Simulation summary

Within HSE06 on r2SCAN+rVV10 geometries, nitrogen substituted on the oxygen site at the 180° domain wall on (010) in ferroelectric Pca2_1 HfO2 (with the tetragonal pattern kept and the polar layers in register, at +1% biaxial strain across the polar axis, charge -1, defect at (0.25, 0.75, 0.25) of the non-polar parent's cell, 3-fold O site, one defect per 53 Å² of wall) (remark: not checked against measurements; uncorrected for its images' field, which can attract the wall) is found to have a binding energy to the wall (positive if they attract) of 0.132 eV and a size of its energy difference between the two domains of 0.000 eV.
titanium substituted on the hafnium site at the 180° domain wall on (010) in ferroelectric Pca2_1 Hf0.5Zr0.5O2 (tetragonal motif maintained, polar layers lined up, layer-by-layer cation alternation along the c axis, 0 charge state, defect at x = 0, y = 0, z = 0 of the nonpolar parent cell, 1 defect per 53 Å² of domain wall) was studied in HSE06 on r2SCAN+rVV10 geometries (remark: not checked against measurements), where its binding energy to the wall (positive if they attract) equals 0.291 eV and its size of its energy difference between the two domains equals 0.002 eV.
an Mg_Al + O_N complex at the (10-10)-plane 180° domain wall in wurtzite AlN (IDB* inversion domain boundary, zigzag, net defect charge 0e, x, y, z = (0.333, 0.667, 0) and (-0.333, 0.333, 0) in the nonpolar parent phase, one defect in every 185 Å² of boundary) was studied in PBEsol on r2SCAN+rVV10 geometries (remark: not checked against measurements), where its binding energy to the wall (positive if they attract) equals 0.214 eV and its size of its energy difference between the two domains equals 0.000 eV.
Within r2SCAN on r2SCAN+rVV10 geometries, Gd in place of Al at the 180° domain wall on (10-10) in wurtzite AlN (the zigzag inversion boundary IDB*, charge 0, one defect per 185 Å² of wall) (remark: not checked against measurements) is found to have a binding energy to the wall (positive if they attract) of 0.045 eV and a size of its energy difference between the two domains of 0.000 eV.
zirconium substituted on the hafnium site at the 180° domain wall on (010) in ferroelectric Pca2_1 Hf0.5Zr0.5O2 (tetragonal pattern kept, polar layers in register, cations ordered in planes alternating along c, -1% biaxial strain across the polar axis, charge 0, defect at (0, 0, 0) of the non-polar parent cell, one defect per 53 Å² of wall) was studied in r2SCAN+rVV10 (remark: not checked against measurements), where its binding energy to the wall (positive if they attract) equals 0.028 eV and its size of its energy difference between the two domains equals 0.000 eV.
a proton bound to O at the head-to-tail 90° domain wall on (101) in tetragonal PbTiO3 (charge +1, defect at (0, 0.5, 0.5) of the non-polar parent's cell, one defect per 89 Å² of wall) was studied in HSE06 on r2SCAN+rVV10 geometries (remark: not checked against measurements; the periodic cell distorts the wall's potential step; uncorrected for its images' field, which can attract the wall), where its binding energy to the wall (positive if they attract) equals 0.061 eV and its size of its energy difference between the two domains equals 0.050 eV.
scandium substituting for titanium at the 180-degree domain wall on (100) in tetragonal BaTiO3 (under SrTiO3 epitaxial constraint on a and b, charge state -1, defect at (0.5, 0.5, 0.5) in paraelectric-cell coordinates, wall area per defect 65 Å²) was studied in r2SCAN+rVV10 (remark: not checked against measurements; uncorrected for its images' field, which can attract the wall), where its binding energy to the wall (positive if they attract) equals 0.031 eV and its size of its energy difference between the two domains equals 0.000 eV.
Within r2SCAN on r2SCAN+rVV10 geometries, a complex of one Hf-site Al dopant and one O vacancy at the (011)-oriented head-to-tail 90° domain wall of polar orthorhombic HfO2 (Pca21) (a twin that exchanges b and c, by the operation (a,c,b), charge +1, defect at (0.5, 0, 0.5) and (0.25, -0.25, 0.75) of the non-polar parent's cell, 3-fold O site, one defect per 74 Å² of wall) (remark: not checked against measurements; the periodic cell distorts the wall's potential step; the wall slides freely from some places; uncorrected for its images' field, which can attract the wall) is found to have a binding energy to the wall (positive if they attract) of 0.436 eV.